Relaxed structures from a DFT study of interstitial H at the As core of the Lomer edge dislocation in GaAs (F-43m)

They can include metastable forms and reference structures, such as a clean host or a free molecule. Learned potentials proposed many of the starting structures, and made any amorphous part.

The defect in the dipole's cell (As280Ga280H, charge +1), relaxed in r2SCAN:
561
Lattice="19.9079 -20.1493 -2.0116 19.9108 20.1493 1.9971 0 0 16.0337" pbc="T T T"
Ga 19.957 -18.002 -0.005
As 22.048 -16.565 -0.007
As 18.079 -16.512 -0.006
Ga 20.437 -12.252 -0.008
Ga 24.428 -12.285 -0.008
Ga 16.542 -12.145 -0.006
Ga 12.631 -11.981 -0.005
As 26.51 -10.885 -0.008
As 18.529 -10.758 -0.007
As 22.45 -10.814 -0.009
As 10.617 -10.676 -0.004
As 14.637 -10.681 -0.006
Ga 8.637 -6.678 -0.003
Ga 12.597 -6.677 -0.005
Ga 16.492 -6.568 -0.005
Ga 20.357 -6.481 -0.007
Ga 24.362 -6.479 -0.006
Ga 28.455 -6.393 -0.031
Ga 32.646 -6.428 0.009
As 10.616 -5.362 -0.004
As 6.733 -5.226 -0.003
As 14.501 -5.226 -0.005
As 18.347 -5.039 -0.007
As 22.305 -5.028 -0.009
As 26.341 -4.976 -0.005
As 34.734 -4.988 -0.007
As 30.578 -4.896 0.03
Ga 9.397 -1.239 -0.003
Ga 11.83 -1.239 -0.003
Ga 5.56 -0.823 -0.001
Ga 15.663 -0.822 -0.005
Ga 1.555 -0.743 0.002
Ga 19.663 -0.74 -0.004
Ga 23.674 -0.691 0.006
Ga 37.349 -0.697 -0.005
Ga 33.272 -0.607 0.031
Ga 27.687 -0.5 0.102
As 19.563 -19.405 1.998
Ga 18.293 -15.095 1.998
Ga 22.259 -15.141 1.997
As 20.33 -13.673 1.997
As 24.347 -13.736 1.996
As 16.475 -13.523 1.998
Ga 18.524 -9.365 1.998
Ga 22.446 -9.37 1.996
Ga 26.496 -9.391 1.992
Ga 10.617 -9.334 2
Ga 14.624 -9.335 1.998
As 8.61 -8.018 2.001
As 12.624 -8.018 1.999
As 16.575 -7.936 1.999
As 20.464 -7.903 1.997
As 24.456 -7.931 1.998
As 28.514 -7.865 1.991
Ga 10.615 -4.03 2
Ga 6.849 -3.866 2.001
Ga 14.383 -3.866 2
Ga 18.15 -3.627 1.997
Ga 22.112 -3.599 1.996
Ga 26.199 -3.511 1.997
Ga 34.863 -3.529 1.997
Ga 30.563 -3.327 2
As 8.792 -2.512 2.001
As 12.439 -2.513 2.001
As 5.127 -2.214 2.003
As 16.104 -2.213 1.998
As 20.036 -2.147 1.997
As 24.039 -2.115 1.998
As 37.01 -2.119 1.994
As 28.205 -2.015 1.99
As 32.859 -2.026 2.006
Ga 8.183 1.91 2.003
Ga 13.043 1.91 2
Ga 4.058 2.098 2.005
Ga 17.168 2.1 1.999
Ga 21.174 2.152 2.003
Ga 25.091 2.244 2.027
Ga 35.932 2.211 1.997
Ga 28.79 2.691 1.998
Ga 32.257 2.674 1.992
As 10.614 3.108 2.001
As 6.242 3.469 2.003
As 14.985 3.469 2
As 19.085 3.586 1.999
As 23.04 3.657 2.006
As 26.765 3.937 1.998
As 34.28 3.926 1.99
As 30.53 4.277 1.994
Ga 8.599 7.716 2.001
Ga 12.638 7.714 2.001
Ga 16.717 7.861 2
Ga 20.705 7.901 1.999
Ga 24.599 8.008 1.997
Ga 28.513 8.169 1.994
As 10.62 9.241 2.002
As 14.637 9.259 2.002
As 18.692 9.335 2
As 22.613 9.394 1.996
As 26.506 9.468 1.995
Ga 24.654 13.581 1.995
Ga 16.799 13.664 2.003
Ga 20.792 13.667 1.998
As 18.845 15.118 1.999
As 22.798 15.11 1.997
Ga 19.956 -18.002 4.001
As 22.048 -16.565 4
As 18.078 -16.512 4.001
Ga 20.438 -12.251 4.001
Ga 24.431 -12.281 3.999
Ga 16.542 -12.146 4.002
Ga 12.632 -11.98 4.004
As 26.512 -10.878 3.998
As 18.529 -10.758 4.002
As 22.451 -10.813 4
As 10.618 -10.675 4.005
As 14.638 -10.68 4.003
Ga 8.636 -6.677 4.005
Ga 12.597 -6.676 4.003
Ga 16.493 -6.567 4.003
Ga 20.359 -6.478 4.001
Ga 24.368 -6.467 3.999
Ga 28.463 -6.367 3.996
Ga 32.591 -6.371 3.999
As 10.616 -5.362 4.004
As 6.731 -5.226 4.006
As 14.501 -5.226 4.003
As 18.349 -5.038 4.001
As 22.309 -5.028 4.001
As 26.348 -4.97 3.997
As 34.706 -4.978 4
As 30.526 -4.843 3.992
Ga 9.399 -1.238 4.005
Ga 11.832 -1.239 4.005
Ga 5.558 -0.823 4.007
Ga 15.671 -0.823 4.002
Ga 1.55 -0.743 4.009
Ga 19.68 -0.742 4.002
Ga 23.714 -0.692 4.003
Ga 37.337 -0.697 3.998
Ga 27.808 -0.613 4.003
Ga 33.248 -0.61 4.009
As 7.752 0.53 4.007
As 13.477 0.531 4.003
As 3.682 0.694 4.008
As 17.546 0.695 4.001
As 21.575 0.747 4.001
As 25.608 0.823 4.002
As 35.441 0.817 3.997
As 29.279 1.344 3.997
As 31.768 1.34 3.997
Ga 10.615 4.633 4.005
Ga 6.402 4.911 4.007
Ga 14.829 4.91 4.004
Ga 18.88 5.009 4.004
Ga 22.84 5.067 4.01
Ga 26.68 5.311 4.001
Ga 34.372 5.302 3.995
Ga 30.529 5.578 3.999
As 8.581 6.216 4.006
As 12.65 6.214 4.006
As 16.793 6.411 4.005
As 20.806 6.482 4.005
As 24.664 6.632 4.001
As 28.519 6.836 3.999
As 32.538 6.835 3.997
Ga 10.618 10.745 4.003
Ga 14.662 10.74 4.01
Ga 18.7 10.777 4.004
Ga 22.619 10.787 4.001
Ga 26.52 10.814 3.999
As 16.691 12.213 4.007
As 20.68 12.247 4.003
As 24.57 12.214 4
As 12.649 12.254 4.024
Ga 19.031 16.549 4.003
Ga 22.992 16.521 4.001
As 21.105 18.001 4.002
As 19.563 -19.405 6.005
Ga 18.293 -15.095 6.004
Ga 22.26 -15.14 6.004
As 20.329 -13.674 6.004
As 24.348 -13.734 6.003
As 16.475 -13.523 6.007
Ga 18.525 -9.364 6.006
Ga 22.449 -9.367 6.004
Ga 26.497 -9.387 6.002
Ga 30.524 -9.396 6.001
Ga 10.617 -9.333 6.009
Ga 14.625 -9.335 6.007
As 8.609 -8.018 6.01
As 12.624 -8.018 6.008
As 16.576 -7.935 6.007
As 20.465 -7.902 6.005
As 24.459 -7.926 6.003
As 28.511 -7.865 6.002
Ga 10.616 -4.03 6.008
Ga 6.848 -3.865 6.009
Ga 14.384 -3.866 6.008
Ga 18.153 -3.626 6.005
Ga 22.12 -3.595 6.004
Ga 26.21 -3.514 6.002
Ga 34.845 -3.518 6.001
Ga 30.527 -3.349 6.001
As 8.792 -2.512 6.008
As 12.439 -2.513 6.009
As 5.125 -2.215 6.011
As 16.106 -2.214 6.006
As 20.041 -2.147 6.005
As 24.048 -2.115 6.004
As 37.003 -2.119 5.999
As 28.215 -2.02 6.002
As 32.837 -2.025 6
Ga 8.184 1.91 6.011
Ga 13.046 1.91 6.007
Ga 4.058 2.098 6.012
Ga 17.173 2.098 6.005
Ga 21.184 2.149 6.004
Ga 25.121 2.212 6.004
Ga 35.93 2.21 5.999
Ga 28.789 2.683 6.002
Ga 32.259 2.68 6.001
As 10.614 3.108 6.009
As 6.242 3.469 6.011
As 14.988 3.467 6.007
As 19.092 3.584 6.006
As 23.06 3.64 6.005
As 26.767 3.933 6.003
As 34.282 3.928 6
As 30.526 4.275 6.001
Ga 8.599 7.721 6.01
Ga 12.633 7.719 6.009
Ga 16.715 7.862 6.009
Ga 20.701 7.905 6.006
Ga 24.6 8.01 6.004
Ga 28.515 8.171 6.003
As 10.616 9.248 6.01
As 14.635 9.26 6.014
As 18.689 9.337 6.008
As 22.613 9.395 6.005
As 26.507 9.469 6.003
Ga 24.65 13.583 6.004
Ga 16.779 13.676 6.009
Ga 20.784 13.67 6.006
As 18.833 15.12 6.007
As 22.793 15.11 6.005
Ga 19.957 -18.002 8.007
As 22.048 -16.565 8.007
As 18.079 -16.512 8.008
Ga 20.437 -12.251 8.008
Ga 24.43 -12.281 8.008
Ga 16.542 -12.145 8.011
Ga 12.631 -11.981 8.012
As 26.511 -10.878 8.006
As 18.529 -10.758 8.01
As 22.45 -10.813 8.006
As 10.617 -10.676 8.013
As 14.637 -10.681 8.011
Ga 8.636 -6.677 8.014
Ga 12.597 -6.676 8.012
Ga 16.494 -6.567 8.011
Ga 20.359 -6.478 8.008
Ga 24.368 -6.467 8.006
Ga 28.463 -6.367 8.007
Ga 32.591 -6.371 8.003
As 10.616 -5.362 8.013
As 6.731 -5.226 8.013
As 14.502 -5.226 8.012
As 18.349 -5.038 8.009
As 22.309 -5.028 8.008
As 26.348 -4.97 8.007
As 34.706 -4.978 8.001
As 30.526 -4.843 8.01
Ga 9.399 -1.239 8.012
Ga 11.832 -1.239 8.013
Ga 5.558 -0.823 8.015
Ga 15.671 -0.823 8.01
Ga 1.55 -0.743 8.015
Ga 19.68 -0.742 8.008
Ga 23.714 -0.692 8.004
Ga 37.337 -0.697 8
Ga 27.808 -0.613 8.002
Ga 33.248 -0.61 7.992
As 7.752 0.53 8.014
As 13.477 0.53 8.011
As 3.682 0.694 8.016
As 17.547 0.695 8.009
As 21.575 0.747 8.007
As 25.608 0.823 8.007
As 35.441 0.817 8
As 29.279 1.344 8.007
As 31.768 1.34 8.005
Ga 10.614 4.634 8.012
Ga 6.402 4.912 8.014
Ga 14.827 4.91 8.01
Ga 18.881 5.008 8.008
Ga 22.84 5.066 8
Ga 26.68 5.31 8.004
Ga 34.372 5.302 8.005
Ga 30.529 5.577 8.004
As 8.581 6.217 8.013
As 12.648 6.215 8.012
As 16.794 6.408 8.01
As 20.806 6.481 8.006
As 24.664 6.631 8.006
As 28.519 6.836 8.006
As 32.538 6.834 8.004
Ga 14.648 10.757 8.012
Ga 18.695 10.781 8.011
Ga 22.617 10.788 8.008
Ga 26.519 10.815 8.008
As 16.685 12.218 8.012
As 20.676 12.248 8.01
As 24.568 12.214 8.008
As 12.632 12.279 8.012
Ga 22.989 16.522 8.009
Ga 19.024 16.551 8.011
As 21.101 18 8.009
As 19.568 -19.403 10.012
Ga 18.292 -15.096 10.013
Ga 22.258 -15.142 10.012
As 20.328 -13.674 10.013
As 24.346 -13.736 10.01
As 16.474 -13.524 10.016
Ga 18.525 -9.364 10.014
Ga 22.446 -9.371 10.011
Ga 26.496 -9.391 10.012
Ga 10.617 -9.334 10.017
Ga 14.624 -9.335 10.015
As 8.609 -8.019 10.018
As 12.623 -8.018 10.016
As 16.575 -7.936 10.014
As 20.464 -7.903 10.012
As 24.456 -7.931 10.007
As 28.514 -7.865 10.012
Ga 10.615 -4.03 10.017
Ga 6.849 -3.866 10.017
Ga 14.383 -3.866 10.016
Ga 18.15 -3.627 10.013
Ga 22.113 -3.599 10.011
Ga 26.199 -3.511 10.007
Ga 34.863 -3.529 10.004
Ga 30.563 -3.327 10.003
As 8.792 -2.512 10.016
As 12.439 -2.513 10.017
As 5.126 -2.214 10.019
As 16.104 -2.213 10.014
As 20.036 -2.147 10.013
As 24.039 -2.115 10.009
As 37.01 -2.119 10.004
As 28.205 -2.015 10.015
As 32.859 -2.026 9.995
Ga 8.183 1.91 10.018
Ga 13.043 1.91 10.014
Ga 4.058 2.098 10.019
Ga 17.168 2.1 10.011
Ga 21.174 2.151 10.007
Ga 25.091 2.243 9.982
Ga 35.932 2.211 10
Ga 28.79 2.69 10.006
Ga 32.257 2.674 10.01
As 10.613 3.109 10.016
As 6.242 3.469 10.018
As 14.985 3.468 10.014
As 19.085 3.585 10.013
As 23.04 3.656 10.004
As 26.765 3.936 10.007
As 34.28 3.926 10.01
As 30.53 4.277 10.009
Ga 8.599 7.721 10.017
Ga 12.633 7.718 10.016
Ga 16.715 7.861 10.012
Ga 20.704 7.901 10.011
Ga 24.598 8.008 10.01
Ga 28.513 8.169 10.01
As 10.616 9.247 10.015
As 14.635 9.26 10.01
As 18.691 9.334 10.013
As 22.612 9.394 10.011
As 26.506 9.468 10.011
Ga 24.65 13.583 10.011
Ga 16.779 13.676 10.014
Ga 20.784 13.67 10.014
As 18.833 15.12 10.014
As 22.793 15.11 10.013
Ga 27.687 -0.5 11.903
Ga 19.956 -18.003 12.018
As 22.047 -16.565 12.017
As 18.077 -16.513 12.018
Ga 20.436 -12.252 12.017
Ga 24.427 -12.285 12.015
Ga 16.542 -12.145 12.019
Ga 12.631 -11.98 12.02
As 26.509 -10.885 12.013
As 18.529 -10.758 12.018
As 22.45 -10.814 12.015
As 10.616 -10.676 12.021
As 14.637 -10.68 12.019
Ga 8.637 -6.678 12.022
Ga 12.596 -6.677 12.02
Ga 16.492 -6.568 12.018
Ga 20.357 -6.481 12.015
Ga 24.361 -6.479 12.011
Ga 28.455 -6.394 12.034
Ga 32.646 -6.428 11.992
As 10.615 -5.362 12.021
As 6.733 -5.226 12.022
As 14.5 -5.226 12.02
As 18.347 -5.039 12.018
As 22.305 -5.028 12.017
As 26.341 -4.976 12.009
As 34.734 -4.988 12.008
As 30.578 -4.896 11.972
Ga 9.397 -1.239 12.02
Ga 11.829 -1.239 12.021
Ga 5.56 -0.823 12.023
Ga 15.663 -0.822 12.017
Ga 1.555 -0.743 12.022
Ga 19.663 -0.74 12.014
Ga 23.674 -0.691 12.002
Ga 37.349 -0.697 12.003
Ga 33.272 -0.607 11.97
As 7.752 0.531 12.022
As 13.472 0.532 12.019
As 3.684 0.695 12.024
As 17.536 0.698 12.017
As 21.553 0.753 12.014
As 35.451 0.819 12.008
As 25.534 0.869 11.988
As 31.766 1.326 12.015
As 29.271 1.355 12.016
Ga 10.614 4.633 12.02
Ga 6.402 4.91 12.023
Ga 14.828 4.909 12.018
Ga 18.879 5.009 12.017
Ga 22.841 5.065 12.014
Ga 26.676 5.31 12.011
Ga 34.371 5.301 12.013
Ga 30.527 5.577 12.014
As 8.581 6.216 12.021
As 12.649 6.214 12.019
As 16.792 6.411 12.018
As 20.806 6.48 12.017
As 24.662 6.632 12.015
As 28.517 6.834 12.015
As 32.536 6.834 12.013
Ga 10.618 10.745 12.022
Ga 14.662 10.74 12.014
Ga 18.7 10.776 12.017
Ga 22.619 10.786 12.016
Ga 26.52 10.814 12.015
As 16.692 12.212 12.015
As 20.68 12.246 12.017
As 24.569 12.214 12.015
As 12.649 12.254 12
Ga 19.031 16.549 12.017
Ga 22.992 16.521 12.017
As 21.105 18.001 12.017
As 19.568 -19.403 14.024
Ga 18.292 -15.096 14.023
Ga 22.258 -15.142 14.021
As 20.328 -13.675 14.021
As 24.346 -13.737 14.02
As 16.474 -13.524 14.023
Ga 18.525 -9.364 14.023
Ga 22.445 -9.371 14.02
Ga 26.487 -9.404 14.019
Ga 10.617 -9.334 14.025
Ga 14.625 -9.335 14.023
As 8.609 -8.018 14.026
As 12.624 -8.018 14.024
As 16.575 -7.935 14.023
As 20.464 -7.902 14.021
As 24.457 -7.932 14.019
As 28.514 -7.893 14.019
Ga 10.613 -4.031 14.025
Ga 6.851 -3.867 14.026
Ga 14.376 -3.867 14.024
Ga 31.132 -3.682 14.018
Ga 18.131 -3.629 14.022
Ga 22.061 -3.6 14.021
Ga 26.035 -3.569 14.019
Ga 34.961 -3.551 14.017
As 8.791 -2.511 14.025
As 12.434 -2.513 14.026
H 29.118 -2.43 14.019
As 5.131 -2.213 14.028
As 16.092 -2.212 14.023
As 20.006 -2.142 14.022
As 23.963 -2.103 14.021
As 37.056 -2.114 14.016
As 32.995 -2.009 14.017
As 27.726 -1.774 14.019
Ga 8.183 1.91 14.027
Ga 13.042 1.911 14.024
Ga 4.057 2.098 14.029
Ga 17.166 2.1 14.022
Ga 21.172 2.152 14.021
Ga 25.098 2.241 14.021
Ga 35.928 2.21 14.015
Ga 28.784 2.692 14.019
Ga 32.254 2.671 14.018
As 10.613 3.109 14.025
As 6.241 3.469 14.027
As 14.984 3.469 14.023
As 19.084 3.587 14.022
As 23.042 3.652 14.022
As 26.763 3.94 14.019
As 34.276 3.924 14.017
As 30.527 4.275 14.018
Ga 8.599 7.716 14.026
Ga 12.637 7.714 14.024
Ga 16.716 7.86 14.023
Ga 20.704 7.901 14.022
Ga 24.598 8.008 14.02
Ga 28.512 8.169 14.019
As 10.619 9.24 14.023
As 14.637 9.259 14.022
As 18.692 9.334 14.022
As 22.612 9.394 14.02
As 26.506 9.469 14.02
Ga 24.653 13.581 14.019
Ga 16.799 13.664 14.02
Ga 20.792 13.667 14.021
As 18.845 15.118 14.021
As 22.798 15.11 14.021
As 7.752 0.531 16.032
As 13.473 0.532 16.028
As 3.684 0.695 16.034
As 17.536 0.698 16.027
As 21.553 0.753 16.028
As 35.451 0.819 16.023
As 31.766 1.326 16.02
As 29.271 1.355 16.022
Ga 10.615 4.632 16.03
Ga 6.401 4.91 16.032
Ga 14.828 4.909 16.028
Ga 18.879 5.009 16.028
Ga 22.841 5.065 16.029
Ga 26.676 5.31 16.028
Ga 34.371 5.302 16.021
Ga 30.527 5.577 16.023
As 8.581 6.214 16.03
As 12.65 6.214 16.029
As 16.793 6.41 16.028
As 20.806 6.48 16.027
As 24.662 6.632 16.025
As 28.517 6.834 16.023
As 32.536 6.834 16.021
Ga 10.631 10.734 16.03
Ga 14.664 10.74 16.029
Ga 18.702 10.775 16.028
Ga 22.62 10.786 16.025
Ga 26.52 10.814 16.024
As 16.694 12.212 16.028
As 20.681 12.246 16.026
As 24.57 12.214 16.024
As 12.652 12.258 16.029
Ga 19.06 16.543 16.027
Ga 23.001 16.52 16.026
As 21.119 18.002 16.026
As 25.534 0.87 16.054
